Relaxed structures from a DFT study of the step Ti(NMe2)4 → Ti(NMe2)3* + NMe2* on bare Ir(111)

They can include metastable forms, forms that only their symmetry keeps from distorting, and reference structures, such as a clean host or a free molecule. Many lattices were held, and may come from another functional. Learned potentials proposed many of the starting structures, and made any amorphous part.

A slab (8 C, 24 H, 64 Ir, 4 N and 1 Ti atoms), relaxed in r2SCAN+rVV10 with the first 32 atoms held:
101
Lattice="10.8437 0 0 -5.4218 9.3909 0 0 0 22" pbc="T T F"
Ir 0 1.565 4.75
Ir 2.711 1.565 4.75
Ir 5.422 1.565 4.75
Ir 8.133 1.565 4.75
Ir -1.355 3.913 4.75
Ir 1.355 3.913 4.75
Ir 4.066 3.913 4.75
Ir 6.777 3.913 4.75
Ir -2.711 6.261 4.75
Ir 0 6.261 4.75
Ir 2.711 6.261 4.75
Ir 5.422 6.261 4.75
Ir -4.066 8.608 4.75
Ir -1.355 8.608 4.75
Ir 1.355 8.608 4.75
Ir 4.066 8.608 4.75
Ir 1.355 0.783 6.964
Ir 4.066 0.783 6.964
Ir 6.777 0.783 6.964
Ir 9.488 0.783 6.964
Ir 0 3.13 6.964
Ir 2.711 3.13 6.964
Ir 5.422 3.13 6.964
Ir 8.133 3.13 6.964
Ir -1.356 5.478 6.964
Ir 1.355 5.478 6.964
Ir 4.066 5.478 6.964
Ir 6.777 5.478 6.964
Ir -2.711 7.826 6.964
Ir 0 7.826 6.964
Ir 2.711 7.826 6.964
Ir 5.422 7.826 6.964
Ir 6.789 2.342 9.139
Ir 1.356 2.352 9.146
Ir 4.068 2.353 9.137
Ir -2.695 4.692 9.138
Ir 5.415 4.702 9.138
Ir -4.063 7.043 9.142
Ir -1.334 7.044 9.141
Ir -2.697 9.382 9.136
Ir 0.003 0.016 9.176
Ir -1.34 2.344 9.154
Ir 0.023 4.696 9.16
Ir 2.688 4.702 9.231
Ir 1.365 7.042 9.231
Ir 4.052 7.042 9.176
Ir 0.02 9.379 9.164
Ir 2.704 9.374 9.181
Ir 2.772 1.531 11.289
Ir 5.438 1.606 11.311
Ir 8.133 1.587 11.322
Ir 4.101 3.896 11.328
Ir 6.781 3.919 11.33
Ir -1.403 3.954 11.302
Ir -2.706 6.267 11.33
Ir 5.465 6.255 11.319
Ir -4.062 8.593 11.33
Ir -1.38 8.592 11.318
Ir 4.093 8.633 11.328
Ir 0.025 1.555 11.433
Ir 1.346 3.835 11.449
Ir -0.025 6.245 11.416
Ir 2.792 6.225 11.519
Ir 1.346 8.688 11.536
N 0.627 2.598 13.16
H 2.51 1.636 13.489
H -1.194 3.665 13.49
Ti 1.081 6.902 13.533
N 2.98 6.188 13.693
N 1.16 8.927 13.685
H 4.294 7.853 13.783
H -0.968 8.907 13.811
H 8.629 0.012 13.949
H 5.196 1.127 13.912
H 3.781 4.239 13.949
C 1.572 1.871 14.022
C -0.42 3.112 14.048
H 2.019 4.35 14.034
H 7.517 1.366 14.145
H -1.935 6.074 14.143
H 5.05 6.292 14.085
C 5.313 0.07 14.205
C 7.653 0.291 14.34
H 1.126 0.924 14.349
C 2.94 4.858 14.309
C 4.138 6.884 14.258
H -0.911 2.28 14.57
H 0.013 3.807 14.78
H 1.827 2.471 14.906
N -0.058 6.417 15.001
C -1.476 6.187 15.13
H 4.006 7.015 15.344
H -0.108 9.389 15.302
H 7.619 0.125 15.428
H 3.009 4.95 15.403
H -1.971 7.028 15.646
H -1.687 5.278 15.718
H 1.659 6.822 16.162
C 0.601 6.549 16.284
H 0.575 5.609 16.86
H 0.132 7.329 16.905

A slab (8 C, 24 H, 64 Ir, 4 N and 1 Ti atoms), relaxed in rev-vdW-DF2 with the first 32 atoms held:
101
Lattice="10.8437 0 0 -5.4218 9.3909 0 0 0 22" pbc="T T F"
Ir 0 1.565 4.75
Ir 2.711 1.565 4.75
Ir 5.422 1.565 4.75
Ir 8.133 1.565 4.75
Ir -1.355 3.913 4.75
Ir 1.355 3.913 4.75
Ir 4.066 3.913 4.75
Ir 6.777 3.913 4.75
Ir -2.711 6.261 4.75
Ir 0 6.261 4.75
Ir 2.711 6.261 4.75
Ir 5.422 6.261 4.75
Ir -4.066 8.608 4.75
Ir -1.355 8.608 4.75
Ir 1.355 8.608 4.75
Ir 4.066 8.608 4.75
Ir 1.355 0.783 6.964
Ir 4.066 0.783 6.964
Ir 6.777 0.783 6.964
Ir 9.488 0.783 6.964
Ir 0 3.13 6.964
Ir 2.711 3.13 6.964
Ir 5.422 3.13 6.964
Ir 8.133 3.13 6.964
Ir -1.356 5.478 6.964
Ir 1.355 5.478 6.964
Ir 4.066 5.478 6.964
Ir 6.777 5.478 6.964
Ir -2.711 7.826 6.964
Ir 0 7.826 6.964
Ir 2.711 7.826 6.964
Ir 5.422 7.826 6.964
Ir 0.003 0.016 9.192
Ir -1.34 2.344 9.17
Ir 6.788 2.344 9.154
Ir 1.356 2.352 9.164
Ir 4.069 2.353 9.151
Ir -2.698 4.694 9.153
Ir 0.022 4.697 9.177
Ir 2.689 4.703 9.249
Ir 5.416 4.701 9.154
Ir -4.063 7.044 9.157
Ir -1.334 7.042 9.158
Ir 1.365 7.045 9.249
Ir 4.052 7.042 9.191
Ir -2.698 9.382 9.151
Ir 0.019 9.38 9.18
Ir 2.704 9.375 9.195
Ir 2.768 1.533 11.315
Ir 5.436 1.605 11.337
Ir 8.132 1.587 11.347
Ir -1.399 3.951 11.329
Ir 5.463 6.255 11.347
Ir -1.378 8.593 11.347
Ir 4.1 3.896 11.357
Ir 6.782 3.92 11.36
Ir -0.022 6.246 11.444
Ir -2.706 6.266 11.361
Ir -4.062 8.594 11.359
Ir 4.09 8.631 11.356
Ir 0.021 1.556 11.461
Ir 1.347 3.841 11.48
Ir 2.788 6.227 11.551
Ir 1.344 8.686 11.571
N 0.619 2.581 13.208
H 2.51 1.612 13.525
H -1.213 3.647 13.53
Ti 1.087 6.912 13.577
N 2.992 6.189 13.736
N 1.156 8.945 13.729
H 4.303 7.869 13.818
H -0.983 8.931 13.848
H 5.192 1.162 13.949
H 8.637 0.027 13.986
H 3.804 4.233 13.977
C 1.568 1.849 14.068
C -0.429 3.101 14.098
H 2.028 4.342 14.075
H 5.076 6.299 14.113
C 5.306 0.096 14.247
H 7.52 1.396 14.178
H -1.955 6.114 14.155
C 2.958 4.853 14.349
C 4.154 6.891 14.296
C 7.656 0.313 14.38
H 1.119 0.894 14.398
H -0.918 2.265 14.636
H 0.008 3.809 14.827
H 1.829 2.452 14.96
N -0.073 6.428 15.042
C -1.5 6.213 15.156
H 5.305 0.027 15.354
H 4.028 7.02 15.393
H 7.622 0.153 15.478
H 3.036 4.94 15.452
H -1.729 5.294 15.738
H -1.994 7.061 15.679
H 1.65 6.798 16.226
C 0.578 6.539 16.336
H 0.529 5.589 16.911
H 0.112 7.33 16.963

A slab (8 C, 24 H, 64 Ir, 4 N and 1 Ti atoms), relaxed in PBEsol with the first 32 atoms held:
101
Lattice="10.8437 0 0 -5.4218 9.3909 0 0 0 22" pbc="T T F"
Ir 0 1.565 4.75
Ir 2.711 1.565 4.75
Ir 5.422 1.565 4.75
Ir 8.133 1.565 4.75
Ir -1.355 3.913 4.75
Ir 1.355 3.913 4.75
Ir 4.066 3.913 4.75
Ir 6.777 3.913 4.75
Ir -2.711 6.261 4.75
Ir 0 6.261 4.75
Ir 2.711 6.261 4.75
Ir 5.422 6.261 4.75
Ir -4.066 8.608 4.75
Ir -1.355 8.608 4.75
Ir 1.355 8.608 4.75
Ir 4.066 8.608 4.75
Ir 1.355 0.783 6.964
Ir 4.066 0.783 6.964
Ir 6.777 0.783 6.964
Ir 9.488 0.783 6.964
Ir 0 3.13 6.964
Ir 2.711 3.13 6.964
Ir 5.422 3.13 6.964
Ir 8.133 3.13 6.964
Ir -1.356 5.478 6.964
Ir 1.355 5.478 6.964
Ir 4.066 5.478 6.964
Ir 6.777 5.478 6.964
Ir -2.711 7.826 6.964
Ir 0 7.826 6.964
Ir 2.711 7.826 6.964
Ir 5.422 7.826 6.964
Ir -1.341 2.345 9.142
Ir 6.787 2.344 9.126
Ir 1.355 2.353 9.135
Ir 4.068 2.352 9.125
Ir -2.697 4.693 9.126
Ir 0.022 4.696 9.15
Ir 5.415 4.701 9.126
Ir -4.064 7.044 9.128
Ir -1.336 7.044 9.13
Ir -2.698 9.382 9.124
Ir 0.002 0.016 9.16
Ir 2.689 4.703 9.212
Ir 1.363 7.043 9.212
Ir 4.05 7.041 9.163
Ir 0.019 9.38 9.152
Ir 2.702 9.374 9.167
Ir 2.77 1.531 11.27
Ir 5.435 1.607 11.288
Ir 8.131 1.587 11.296
Ir 4.102 3.896 11.304
Ir 6.78 3.92 11.302
Ir -1.406 3.954 11.282
Ir -2.707 6.267 11.305
Ir 5.465 6.255 11.295
Ir -4.063 8.594 11.302
Ir -1.382 8.592 11.297
Ir 4.094 8.634 11.304
Ir 0.023 1.559 11.394
Ir 1.345 3.838 11.416
Ir -0.027 6.246 11.386
Ir 2.79 6.225 11.475
Ir 1.346 8.687 11.494
N 0.625 2.614 13.104
H 2.502 1.623 13.412
H -1.211 3.679 13.4
Ti 1.101 6.911 13.495
N 2.997 6.187 13.626
N 1.166 8.935 13.622
H 4.293 7.871 13.71
H -0.967 8.911 13.725
H 5.204 1.146 13.797
H 3.785 4.224 13.822
H 5.085 6.298 13.93
H 3.224 9.368 13.918
H 7.555 1.38 13.995
C 1.569 1.9 13.967
C -0.411 3.152 13.98
H 2.015 4.357 13.981
C 5.323 0.085 14.123
H -1.909 6.167 14.142
C 2.961 4.86 14.232
C 4.161 6.875 14.168
C 7.655 0.304 14.264
H 1.111 0.964 14.336
H -0.895 2.333 14.548
H 0.022 3.897 14.679
H 1.862 2.529 14.832
N -0.01 6.443 14.992
C -1.427 6.238 15.135
H 5.316 0.037 15.233
H 3.079 4.941 15.333
H 4.073 6.966 15.273
H 7.58 0.207 15.369
H -1.65 5.303 15.698
H -1.904 7.073 15.696
H 1.747 6.769 16.129
C 0.67 6.535 16.262
H 0.614 5.584 16.838
H 0.238 7.333 16.906
